Formula  Symmetry  Case  Method  Remark  Maximum local spin moment [Bohr magnetons]  lab value
VSnS4(001)  P2_1/c  6.2 Å slab  PBEsol  -  0.839  -
CoO(10-10)  P6_3mc  11.7 Å slab  r2SCAN  not the ground state  2.621  -
Ba2SrCaSe4  P2/m  As substituting for Se (next to 3 Ba, 2 Ca and 1 Sr), 1 in 24  r2SCANh  doubtful: differences from other cells or methods may come from unequal k-meshes, smearings or other settings  0.340  -
KSr2RuO5(010)  Immm  12.2 Å slab  HSE06  not the ground state  1.782  -
CuMoO4  Cmcm  -  r2SCAN+rVV10  -  0.710  -
spinel Yb2MnS4  -  -  PBEsol  -  3.565  -
UO2  Fm-3m  -  LDA  -  1.751  ordered moment 1.8 μB (fluorite, for U, 0 K)
Cs2NaTiCl6  Fm-3m  -  r2SCAN  -  0.885  -
beta-BeH2O2  -  As incorporated on the O sublattice (As_O) (site 2 of 2), 1 out of 16  HSE06  doubtful: the result may have an error that comes from the set-up or the analysis  0.094  -
Zr3Fe  P4/mmm  (110) surface, 4.5 Å film  LDA  doubtful  0.000  -
Cs2KZrOF5  I4mm  neutral F vacancy (6-fold site), 30-atom cell  PBEsol  -  0.054  -
thortveitite-type Sc2Ge2O7  C2/m  W incorporated on the Sc sublattice (W_Sc), 1 out of 8  HSE06  doubtful: two programs disagree under PBEsol  1.718  -